Q: What does r2SCAN meta-GGA give for Pd2Co3Pt2Ni in I-4m2?
A: The magnetic moment is 1.11 μB/atom.

Task: estimate the MS0 result for Mn5FePt2Ni8 in P-1.
Answer: magnetic moment 1.67 μB/atom

Q: What does HSE06 hybrid DFT give for GdVO4 in I4_1/amd (+1% uniaxial strain parallel to [110])?
A: The magnetic moment is 1.17 μB/atom.

Task: estimate the DFT (PBEsol) result for IrNi3Cu4 in Cmm2.
Answer: magnetic moment 0.12 μB/atom

Q: What does WC give for Co4NiCu in P-6?
A: The magnetic moment is 1.19 μB/atom.

Task: estimate the DD-RSH-CAM result for BaSrCrNbO6 in F-43m (spins ferromagnetic).
Answer: magnetic moment 0.30 μB/atom

Task: estimate the OFR2 result for β-oxygen (O).
Answer: magnetic moment 1.00 μB/atom

Q: What does HSE06 hybrid DFT give for C2H8CoN2O4Te2 in P21/c (at 8 GPa)?
A: The magnetic moment is 0.16 μB/atom.